Simulation summary

CSi2Ge2 in Cm, monoclinic
functional: DFT (PBEsol)
DOS within ~0.2 eV of EF: 0.075 states/eV per atom

BaSr3Cd4In4 in Pm
functional: PET-OMat-S (machine-learned potential)
V/N: 31 Å^3/atom

Sr4Ag in Pm-3m, cubic
functional: HSE06 hybrid DFT
bulk elastic modulus: 15 GPa

Ti2TaVGe2 in P-4m2, tetragonal
functional: HSE06 hybrid DFT
computed electronic band gap: 0.0 eV

Ru3PdAl4 in Pmmm, orthorhombic
functional: DFT (PBEsol)
bulk resistivity at room temperature: 10 micro-ohm cm

Lu6TeS12 in R-3
functional: HSE06 hybrid DFT
remark: doubtful: it includes the strain energy of another functional's geometry
formation energy: -1.6 eV atom⁻¹

BeGaAlSe4 in I-4, tetragonal
functional: DFT-LDA
formation energy: -0.7 eV atom⁻¹

stannite Cu2CdSiTe4 in I-42m, tetragonal, -3% uniaxial strain along [100]
functional: r2SCAN meta-GGA
remark: without LO-TO splitting
highest optical phonon frequency at Γ: 354 cm⁻¹

CrAg3S4 in P-43m
functional: MS2
net spin moment: 0.2 μ_B/atom

Ga4Te3Se in P3m1, trigonal, +0.75% shear strain between [0001] and [11-20]
functional: r2SCAN+D3(BJ)
lowest Γ-point phonon frequency excluding acoustic modes (imaginary reported as negative): 16.67 cm⁻¹

GeSi3O8 in Pmmm, orthorhombic
functional: r2SCAN meta-GGA
G_VRH: 203.5 GPa
VRH-averaged elastic modulus E: 496.9 GPa
Voigt-Reuss-Hill Poisson ratio ν_VRH: 0.221
longitudinal sound velocity vl (polycrystalline): 10.86 km s⁻¹
transverse sound velocity vt of the polycrystalline aggregate: 6.498 km s⁻¹

NbCu3 in P4/nmm, tetragonal, on the lattice of NbAu3
functional: PET-OMat-S (machine-learned potential)
lowest Γ-point phonon frequency excluding acoustic modes (imaginary reported as negative): 34.96 cm⁻¹